| compound | space group | functional | result |
|---|---|---|---|
| Sr3Ca5Mn7TiO24 | Cm | r²SCAN+U | electron density of states mass 1.5 m_e; effective density of conduction states at 300 K 4.5e+19 per cm³; distance to the next conduction band of its spin 0.00 eV; distance to the conduction bottom of the other spin 0.00 eV; hole mass 1.4 m_e; hole density of states mass 1.4 m_e |
| CsBaFe$_{2}$Br$_{8}$ | P1 | r²SCAN+U+rVV10 | electron density of states mass 12 m_e; effective density of conduction states at 300 K 1.1e+21 per cm³; distance to the next conduction band of its spin 0.02 eV; hole mass 27 m_e; hole density of states mass 9.4 m_e; effective density of valence states at 300 K 7.3e+20 per cm³ |
| Na$_{3}$ErV$_{2}$O$_{8}$ | P2$_{1}$/c | r2SCAN | electron density of states mass 2.4 m_e; effective density of conduction states at 300 K 9.5e+19 per cm³; distance to the next conduction band 0.03 eV; hole mass 7.8 m_e; hole density of states mass 8.6 m_e; effective density of valence states at 300 K 6.3e+20 per cm³ |
| nickel diselenite (NiSe$_{2}$O$_{5}$) | Pbcn | r²SCAN+U | electron density of states mass 1.2 m_e; effective density of conduction states at 300 K 3.4e+19 per cm³; distance to the next conduction band of its spin 0.28 eV; hole mass 1.3 m_e; hole density of states mass 1.5 m_e; effective density of valence states at 300 K 4.7e+19 per cm³ |
| TiCs2I4 | Fmmm | r²SCAN+U+rVV10 | electron density of states mass 3.6 m_e; effective density of conduction states at 300 K 1.7e+20 per cm³; distance to the next conduction band of its spin 0.54 eV; hole mass 3.9 m_e; hole density of states mass 5.1 m_e; effective density of valence states at 300 K 2.9e+20 per cm³ |
| CuPSe4 | C2/c | r²SCAN+rVV10 | electron density of states mass 3.1 m_e; effective density of conduction states at 300 K 1.4e+20 per cm³; distance to the next conduction band 0.01 eV; hole mass 1.9 m_e; hole density of states mass 3.7 m_e; effective density of valence states at 300 K 1.8e+20 per cm³ |
| BaAg2GeSe2S2 | C2 | r²SCAN+rVV10 | electron density of states mass 0.55 m_e; effective density of conduction states at 300 K 1e+19 per cm³; distance to the next conduction band 1.51 eV; hole mass 0.43 m_e; hole density of states mass 0.44 m_e; effective density of valence states at 300 K 7.2e+18 per cm³ |
| K2TiSi6O15 | Cc | r2SCAN | electron density of states mass 32 m_e; effective density of conduction states at 300 K 4.5e+21 per cm³; distance to the next conduction band 0.00 eV; hole mass 6.9 m_e; hole density of states mass 8.3 m_e; effective density of valence states at 300 K 6e+20 per cm³ |